{"formula": "BaYPt2", "sg": "P4/mmm", "case": "(110) surface, 10.1 Å film", "xc": "PBEsol", "E_surf [J m-2]": 0.79}
{"formula": "AuAg₅", "sg": "P4/mmm", "case": "(110) facet, 6.1 Å film", "xc": "AM05", "E_surf [J m-2]": 1.26}